1. gaseous AlF2Cl, name: chlorodifluoroaluminium: r²SCAN-D4//ωB97X-D3(BJ) adiabatic ionization energy 12.13 eV
2. gaseous AlCl2(NC4H8), name: dichloro(pyrrolidino)aluminium: B2GP-PLYP-D3(BJ)//ωB97X-D3(BJ) (remark: not checked against measurements) adiabatic ionization energy 8.11 eV, adiabatic electron affinity 0.66 eV, anion vertical detachment energy 1.78 eV
3. gaseous Zn(CH2tBu)Cl, name: chloro(neopentyl)zinc: r²SCAN-D4//ωB97X-D3(BJ) (remark: not checked against measurements) adiabatic ionization energy 9.04 eV, adiabatic electron affinity 0.34 eV, anion vertical detachment energy 1.36 eV
4. gaseous CdMe2, name: dimethylcadmium: r²SCAN-D4//ωB97X-D3(BJ) (remark: not checked against measurements) adiabatic ionization energy 8.27 eV
5. gaseous TiI3, name: titanium triiodide: PBE0-D3(BJ)//ωB97X-D3(BJ) (remark: not checked against measurements) adiabatic ionization energy 8.30 eV, adiabatic electron affinity 2.57 eV
6. gaseous Ru(allyl)Br, name: (allyl)bromoruthenium: B2GP-PLYP-D3(BJ)//ωB97X-D3(BJ) (remark: not checked against measurements; a ground state's spin is unsure) adiabatic ionization energy 7.94 eV
7. gaseous NiCl2(NHMe2), name: dichloro(dimethylamine)nickel: ωB97M-V//ωB97X-D3(BJ) (remark: not checked against measurements; a ground state's spin is unsure) adiabatic ionization energy (the cation is in loosely held pieces) 9.35 eV
8. gaseous C4H3N2 (SMILES [c]1cncnc1): ωB97M-V//ωB97X-D3(BJ) (remark: not checked against measurements) adiabatic ionization energy 8.87 eV
9. gaseous BMeI2, name: diiodo(methyl)borane: PBE0-D3(BJ)//ωB97X-D3(BJ) (remark: not checked against measurements) adiabatic ionization energy (the cation is rearranged) 8.93 eV, vertical electron affinity 0.41 eV, adiabatic electron affinity 0.84 eV, anion vertical detachment energy 1.68 eV
10. gaseous 2-C4F6, name: hexafluoro-2-butyne: r²SCAN-D4//ωB97X-D3(BJ) adiabatic ionization energy 11.78 eV
11. gaseous CN, name: cyano radical: PBE0-D3(BJ)//ωB97X-D3(BJ) adiabatic ionization energy 13.91 eV
12. gaseous NiCp, name: (cyclopentadienyl)nickel: B2GP-PLYP-D3(BJ)//ωB97X-D3(BJ) (remark: this method's mean absolute error is over its lab check's limit) adiabatic ionization energy 7.40 eV
13. gaseous CoCl2(AsH3), name: (arsine)dichlorocobalt: r²SCAN-D4//ωB97X-D3(BJ) (remark: not checked against measurements; a ground state's spin is unsure) adiabatic ionization energy 8.59 eV
14. gaseous SiH3, name: silyl radical: B2GP-PLYP-D3(BJ)//ωB97X-D3(BJ) adiabatic ionization energy 8.02 eV, adiabatic electron affinity 1.24 eV
15. gaseous ZrF4, name: zirconium tetrafluoride: PBE0-D3(BJ)//ωB97X-D3(BJ) (remark: not checked against measurements) adiabatic ionization energy 13.65 eV, adiabatic electron affinity 0.55 eV, anion vertical detachment energy 1.89 eV
16. gaseous (CH3)2CHNHC(CH3)NC(CH3)2: ωB97M-V//ωB97X-D3(BJ) (remark: not checked against measurements) adiabatic ionization energy 4.73 eV
17. gaseous CH3OSi(CH3)OSi(CH3)2OCH3: ωB97M-V//ωB97X-D3(BJ) (remark: not checked against measurements) adiabatic ionization energy (the cation is rearranged) 4.62 eV
18. gaseous SF5, name: sulfur pentafluoride: r²SCAN-D4//ωB97X-D3(BJ) adiabatic ionization energy 9.84 eV
19. gaseous InCl2(OtBu), name: (tert-butoxo)dichloroindium: ωB97M-V//ωB97X-D3(BJ) (remark: not checked against measurements; the ion is at best metastable) adiabatic ionization energy 9.16 eV
20. gaseous Ni(PH3), name: (phosphine)nickel: ωB97M-V//ωB97X-D3(BJ) (remark: not checked against measurements; unsure, as CCSD(T) disagrees) adiabatic ionization energy 5.92 eV
21. gaseous nBuOH, name: 1-butanol: B2GP-PLYP-D3(BJ)//ωB97X-D3(BJ) (remark: not checked against measurements) adiabatic ionization energy (the cation is rearranged) 9.41 eV
22. gaseous ZrF, name: zirconium monofluoride: B2GP-PLYP-D3(BJ)//ωB97X-D3(BJ) (remark: not checked against measurements; a ground state's spin is unsure; spin-contaminated) adiabatic ionization energy 6.70 eV, vertical electron affinity 0.64 eV, adiabatic electron affinity 0.71 eV
23. gaseous AlMeI, name: iodo(methyl)aluminium: r²SCAN-D4//ωB97X-D3(BJ) adiabatic ionization energy 6.81 eV
24. gaseous SnH2(NHMe), name: dihydrido(methylamido)tin: ωB97M-V//ωB97X-D3(BJ) (remark: not checked against measurements) adiabatic ionization energy 6.73 eV
25. gaseous GeFBr3, name: tribromofluorogermane: r²SCAN-D4//ωB97X-D3(BJ) (remark: not checked against measurements) adiabatic ionization energy 10.44 eV, vertical electron affinity 1.14 eV, adiabatic electron affinity 2.36 eV, anion vertical detachment energy 3.45 eV
26. gaseous CH3CH2CCCH2CH2: ωB97M-V//ωB97X-D3(BJ) (remark: not checked against measurements) adiabatic ionization energy (the cation is rearranged) 6.46 eV
27. gaseous GaMe(NMe2)2, name: bis(dimethylamido)(methyl)gallium: PBE0-D3(BJ)//ωB97X-D3(BJ) (remark: not checked against measurements) adiabatic ionization energy 7.11 eV
28. gaseous allyl, name: allyl radical: PBE0-D3(BJ)//ωB97X-D3(BJ) adiabatic ionization energy 8.19 eV
29. gaseous Fe(CO)4(NCMe), name: (acetonitrile)tetracarbonyliron: ωB97M-V//ωB97X-D3(BJ) (remark: not checked against measurements; far from the other functionals; the double hybrid and the other functionals disagree) adiabatic ionization energy 6.16 eV
30. gaseous AlEtCl, name: chloro(ethyl)aluminium: B2GP-PLYP-D3(BJ)//ωB97X-D3(BJ) adiabatic ionization energy 6.81 eV
31. gaseous [TaF5]2, name: tantalum pentafluoride dimer: ωB97M-V//ωB97X-D3(BJ) (remark: not checked against measurements) adiabatic ionization energy 13.02 eV, vertical electron affinity 1.18 eV, adiabatic electron affinity 2.05 eV, anion vertical detachment energy 3.23 eV
32. gaseous CF2, name: difluorocarbene: r²SCAN-D4//ωB97X-D3(BJ) adiabatic ionization energy 11.02 eV